First-principles data

We ran r²SCAN on K2DyHoO4 (P2/m) and found that its VB1–VB2 splitting is 0.00 eV.
When orthorhombic Au3BiSr2 (Fmmm) is calculated with r²SCAN, the theoretical VBM–CBM gap is 0.00 eV.
We ran r²SCAN on monoclinic CuF6KNa2 (P21/c) and found that its shortest Cu–F bond length is 1.87 Å, its shortest Na–F bond length is 2.25 Å and its shortest K–F bond length is 2.43 Å.
We ran r²SCAN on swedenborgite (Be4NaO7Sb) and found that its avg. Bader charge (Na) is 0.90 e, its avg. Bader charge (Be) is 1.76 e, its avg. Bader charge (Sb) is 3.14 e and its avg. Bader charge (O) is -1.58 e.
We ran r²SCAN on monoclinic Pt4TaZr (C2/m) and found that its density of states at the Fermi level is 0.28 per eV per atom.
When triclinic C22H20N6O10Zn (P-1) is calculated with r2SCAN+rVV10, the shortest O–H bond length is 0.98 Å, the shortest C–H bond length is 1.08 Å, the shortest N–H bond length is 1.08 Å, the shortest C–O bond length is 1.22 Å, the shortest C–N bond length is 1.32 Å and the closest C–C contact distance is 1.35 Å.
When orthorhombic Bi2Nb2O9Ra (Fmm2) is calculated with r²SCAN, the niobium electric field gradient (Vzz) is -5.41 ×10²¹ V/m², the Nb quadrupolar asymmetry parameter ηQ is 0.88, the absolute value of the nuclear quadrupole coupling constant of niobium is 41.9 MHz and the highest ν_NQR(Nb) is 6.52 MHz.
When tetragonal CuRhSi (P4/nmm) is calculated with r²SCAN, the mean atoms-in-molecules (AIM) basin volume for Rh is 16.2 Å^3, the mean atoms-in-molecules (AIM) basin volume for Cu is 10.7 Å^3 and the mean atoms-in-molecules (AIM) basin volume for Si is 10.8 Å^3.